Q: What does rev-vdW-DF2 give for the reaction ScCl3* + SiCl3* → ScCl2* + SiCl4* on Sc/Si-terminated ScSi(010) (axes c < a < b) (remark: this method missed its lab check; only an estimate, as no saddle converged; a reactant or product has no intact minimum; further bonds break past the saddle)?
A: The E_a relative to separately adsorbed reactants is 4.16 eV.

Q: What does rev-vdW-DF2 give for the reaction Ir(EtCp)(chd)* + O* → Ir(chd)* + cyclo[C(CH2CH3)(O)CHCHCHCH]* on Ir(211) precovered with 7.7 O per nm² (1.82 nm² cell, chd: 1,3-cyclohexadiene) (remark: this method missed its lab check on clean surfaces' barriers; an adsorbate's ring lies on the surface, and has nearly left its metal; the path may rise further; only an estimate, as no saddle converged)?
A: The E_a relative to separately adsorbed reactants is 2.62 eV.

Task: estimate the RPBE//rev-vdW-DF2 result for the ALD surface step Rh(CH₂CHCH₂)(CO)₂* + H* → Rh(CO)₂* + CH₃CHCH₂* on Rh(211) with 11.2 nm⁻² of preadsorbed H (1.07 nm² of surface per periodic cell) (remark: the layer rearranges into a higher form than its reference, and a lower one may exist; the barrier may be too low, as DFT didn't follow the whole path; DFT didn't follow the whole path).
Answer: E_a relative to separately adsorbed reactants 0.78 eV

Q: What does r2SCAN+rVV10//rev-vdW-DF2 give for MoF₆* + H* ⟶ MoF₅* + HF* over the Si-terminated tetragonal-phase MoSi₂(112) slab precovered with 7.3 H atoms per nm² (1.24 nm² of surface per periodic cell) (remark: the same calculation in rev-vdW-DF2 missed its lab check on clean surfaces' barriers; the layer rearranges into a higher form than its reference, and a lower one may exist; a ligand has nearly left the adsorbed molecule; a lower path, on which other bonds change too, may exist)?
A: The E_a relative to separately adsorbed reactants is 2.95 eV.

Q: What does rev-vdW-DF2 give for the reaction Ni(Me-amd)* + H* → Ni* + HMe-amd* on Al-terminated Ni2Al3(10-11) (HMe-amd: N,N'-dimethylacetamidine, Me-amd: N,N'-dimethylacetamidinate) (remark: this method missed its lab check)?
A: The E_a relative to separately adsorbed reactants is 1.59 eV.

Q: What does RPBE//rev-vdW-DF2 give for the reaction Mo(CH2CHCH2)Cp(CO)2* + O* → MoCp(CO)2* + CH2CH(CH2)O* on Mo(111) (remark: a lower path, on which other bonds change too, may exist; the barrier may be far too high, as the path may not begin at the reactant's lowest pose; only an estimate, as no saddle converged)?
A: The E_a relative to separately adsorbed reactants is 1.12 eV.

Q: What does rev-vdW-DF2 give for the reaction Ru(C2H5)Cp(CO)2* + O* → Ru(CH3CH)Cp(CO)2* + OH* on Ru(10-11) (remark: this method missed its lab check; the barrier may be far too high, as the path may not begin at the reactant's lowest pose)?
A: The E_a relative to separately adsorbed reactants is 1.72 eV.

Q: What does r2SCAN+rVV10//rev-vdW-DF2 give for AlH₂* + CuCl* -> AlH₂Cl* + Cu* on Al/Cu-terminated η2 CuAl (001) (lattice parameters b < c < a) (remark: the same calculation in rev-vdW-DF2 missed its lab check; the saddle is only one stage's, and another may be higher; DFT didn't follow the whole path; the top lies below the separated reactants or products)?
A: The E_a relative to separately adsorbed reactants is 0.19 eV.

Q: What does RPBE//rev-vdW-DF2 give for the reaction Zr(CH3O)(MeCp)2(CH3)* + H* → Zr(MeCp)2(CH3)* + CH3OH* on Si-terminated ZrSi2(021) (axes c < a < b) (remark: only an estimate, as no saddle converged)?
A: The E_a relative to separately adsorbed reactants is 1.95 eV.